Computed values

compound	space group	case	theory	theoretical band gap [eV]
Ta5Nb4 intermetallic	No. 69	-2.25% [010] uniaxial strain	DFT-HSE06	0.00
W2CoNiSi2 (tungsten cobalt nickel silicide)	No. 166	keeping the Ta2CoNiSi2 lattice	AM05	0.00